Simulation summary

When tungsten substituting for hafnium (WHf) in baddeleyite-type HfO2 (net spin 2 μB at charge 0 and 3 μB at charge -1) is calculated with r2SCAN + one-dimensional multiphonon theory with HSE06 coupling (remark: from an extrapolated curve; other routes probably dominate; such values missed their lab check badly, and real capture can be far faster), the direct MPE electron capture cross section at 300 K (initial charge 0) is 2.1e-19 cm².